Calculated properties

ScTi(BO3)2 [No. 14], temperature: 300, grain: 20; DFT-r2SCAN; four-phonon contribution to the total scattering rate of heat-carrying phonons at 300 K (BTE, r2SCAN) 3.6 %; phonon mean free path at 50% cumulative lattice thermal conductivity at 300 K (BTE, r2SCAN) 31.1 nm
lanthanum phosphide (LaP) [No. 194], temperature: 300; DFT-r2SCAN; four-phonon contribution to the total scattering rate of heat-carrying phonons at 300 K (BTE, r2SCAN) 6.0 %; phonon mean free path at 50% cumulative lattice thermal conductivity at 300 K (BTE, r2SCAN) 53.0 nm
MgBeMn2Ga4Mo3O16 [No. 156], temperature: 300; DFT-r2SCAN; four-phonon contribution to the total scattering rate of heat-carrying phonons at 300 K (BTE, r2SCAN) 3.8 %; phonon mean free path at 50% cumulative lattice thermal conductivity at 300 K (BTE, r2SCAN) 107.6 nm
LiMgTa2S4Cl [No. 188], temperature: 300; DFT-r2SCAN; four-phonon contribution to the total scattering rate of heat-carrying phonons at 300 K (BTE, r2SCAN) 5.5 %; phonon mean free path at 50% cumulative lattice thermal conductivity at 300 K (BTE, r2SCAN) 43.0 nm
RuBeGe [No. 107], temperature: 300; DFT-r2SCAN; four-phonon contribution to the total scattering rate of heat-carrying phonons at 300 K (BTE, r2SCAN) 8.0 %; phonon mean free path at 50% cumulative lattice thermal conductivity at 300 K (BTE, r2SCAN) 57.5 nm; κL(isotopically pure)/κL(natural) − 1 (r2SCAN, 300 K) 16.2 %
Pt2TiO6 [No. 12], temperature: 300; DFT-r2SCAN; four-phonon contribution to the total scattering rate of heat-carrying phonons at 300 K (BTE, r2SCAN) 12.4 %; phonon mean free path at 50% cumulative lattice thermal conductivity at 300 K (BTE, r2SCAN) 64.6 nm
Sm2BeO4 [No. 33], temperature: 300; DFT-r2SCAN; four-phonon contribution to the total scattering rate of heat-carrying phonons at 300 K (BTE, r2SCAN) 15.0 %; phonon mean free path at 50% cumulative lattice thermal conductivity at 300 K (BTE, r2SCAN) 1.7 nm
strontium orthosilicate (Sr2SiO4) [No. 33], temperature: 300; DFT-r2SCAN; four-phonon contribution to the total scattering rate of heat-carrying phonons at 300 K (BTE, r2SCAN) 23.0 %; phonon mean free path at 50% cumulative lattice thermal conductivity at 300 K (BTE, r2SCAN) 6.8 nm